First-principles data

With DFT-r2SCAN, we obtain for Al substituting for Cu (4-fold site) in alpha-Cu3V2O8 in P-1 (1 in 6) a substitution energy of -5.00 eV.

With DFT-r2SCAN, we obtain for S_Se (5-fold site) in triclinic Pd3Se4 (palladium selenide) in P-1 (1 in 20) (remark: doubtful: it includes the strain energy of another functional's geometry) a substitution energy of 0.16 eV.

With optB88-vdW, we obtain for Hf_Bi in monoclinic BiIn3Se6 (bismuth indium selenide) in P2_1/m (1 in 4) (remark: doubtful: it includes the strain energy of another functional's geometry) a substitution energy of -2.30 eV.

Calculations on Zn_In in trigonal La3RhAg2In3 intermetallic in P31m (1 in 9) with DFT-HSE06 yield a substitution energy of 0.65 eV.

Calculations on P_C in tetragonal Sc2ZrAlC (scandium zirconium aluminum carbide) in P4/mmm (1 in 6) with DFT-HSE06 yield a substitution energy of 0.42 eV.

Calculations on Ge_In (site 4 of 8) in monoclinic In4TeSe2S in Pm (1 in 16) with PET-OMat-S+D3(BJ) (machine-learned potential) yield a substitution energy of 1.24 eV.

Calculations on Pb_Ta in tetragonal TaAs (tantalum arsenide) in I4_1md (1 in 18) with PET-OMat-S (machine-learned potential) yield a substitution energy of 4.03 eV.

Calculations on Zn substituting for Mg in LiNbO3-type MgTiO3 in R3c (1 in 8) with r²SCAN+D3(BJ)-ATM yield a substitution energy of 3.02 eV.

With vdW-DF2, we obtain for Cd_Au in orthorhombic Ba2AuZn3 intermetallic in Fmmm (1 in 4) (remark: doubtful: it includes the strain energy of another functional's geometry) a substitution energy of 1.05 eV.

Calculations on Sb_Se (next to 1 Sn and 2 V) in monoclinic VSnS2Se2 in Cm (1 in 12) with rVV10 yield a substitution energy of 0.47 eV.

Calculations on Sn_In in a sheet of InS (indium sulfide) (1 in 18) with r²SCAN+D3(BJ)-ATM (remark: doubtful: it includes the strain energy of another functional's geometry) yield a substitution energy of 1.65 eV.

Calculations on Pt_Mg in bridgmanite (MgSiO3) (1 in 8) with DFT-PBEsol yield a substitution energy of 9.15 eV.

Calculations on Ag substituting for Cu in CuAl5 in P-3m1 (1 in 4) with DFT-PBEsol yield a substitution energy of 0.18 eV.

Calculations on Pb_Al (5-fold site) in orthorhombic Ba2MgAl3Ge4 (barium magnesium aluminum germanide) in C222 (1 in 9) with DFT-r2SCAN yield a substitution energy of 0.80 eV.

Calculations on Ga_Pb (site 2 of 4) in monoclinic Pb4Cd2Se3Te3 in Cm (1 in 12) with DFT-r2SCAN yield a substitution energy of 0.92 eV.

With optB88-vdW, we obtain for Ga substituting for In in Zr6AgIn in Pm-3 (1 in 4) (remark: doubtful: it includes the strain energy of another functional's geometry) a substitution energy of -0.36 eV.

With PET-OMAD-S (machine-learned potential), we obtain for Ga_Zn in tetragonal Pd9CuZn2 intermetallic in P4/mmm (1 in 8) a substitution energy of -0.64 eV.

Calculations on Mn substituting for Mo in Ti4MoCu3 in P4/mmm (1 in 4) with SOGGA11 (remark: doubtful: it includes the strain energy of another functional's geometry) yield a substitution energy of -0.32 eV.

With PET-MAD-S 1.6 (machine-learned potential), we obtain for Ag_Po in tetragonal Hg2PoTe in P4/mmm (1 in 8) a substitution energy of 0.59 eV.

With MACE-MPA-0 (machine-learned potential), we obtain for Ir_Fe (site 2 of 4) in cubic Fe13Ge3 (iron germanide) in Pm-3m (1 in 26) a substitution energy of 0.26 eV.

Calculations on Nb substituting for Sn in Ba3MnSn2O9 in P-3m1 (1 in 4) with DFT-r2SCAN (remark: doubtful: it includes the strain energy of another functional's geometry) yield a substitution energy of -4.85 eV.

Calculations on N_Te in NaCl-type GaTe (1 in 16) with PET-OMat-S (machine-learned potential) yield a substitution energy of 1.26 eV.

With r²SCAN+rVV10, we obtain for Zn_Ni in orthorhombic LaNi2Al5 intermetallic in Immm (1 in 8) (remark: doubtful: it includes the strain energy of another functional's geometry) a substitution energy of 1.30 eV.

With DFT-HSE06, we obtain for Mo_W in cubic V6WGe (vanadium tungsten germanide) in Pm-3 (1 in 4) a substitution energy of 0.00 eV.

Calculations on Ta substituting for Al in ScAlO3 perovskite in Pnma (1 in 8) with MACE-MPA-0 (machine-learned potential) yield a substitution energy of 1.57 eV.

With DFT-PBEsol, we obtain for O_N in hexagonal Li3N (lithium nitride) in P6/mmm (1 in 8) a substitution energy of -2.95 eV.

With DFT-PBEsol, we obtain for Rh_Co (site 1 of 3) in orthorhombic Co5Ni3 intermetallic in Cmmm (1 in 20) a substitution energy of 0.20 eV.

Calculations on Zn_Ga (site 2 of 3) in monoclinic ordered In0.5Ga0.5N in Pm (1 in 6) with DFT-HSE06 (remark: doubtful: it includes the strain energy of another functional's geometry) yield a substitution energy of 2.86 eV.

Calculations on Fe_Ga in chalcopyrite CuGaSe2 in I-42d (1 in 8) with DFT-PBEsol yield a substitution energy of 1.41 eV.

With DFT-PBEsol, we obtain for Zr_Nb in tetragonal TiNb2Sn intermetallic in P4_2/mmc (1 in 16) a substitution energy of -0.10 eV.

With DFT-PBEsol, we obtain for In_Ni (site 2 of 2) in T′-La4Ni3O8 (1 in 6) (remark: doubtful) a substitution energy of 0.47 eV.

With MACE-MPA-0+D3(BJ) (machine-learned potential), we obtain for As substituting for Se in BaAg2SiSe2Te2 in C2 (1 in 8) a substitution energy of 1.25 eV.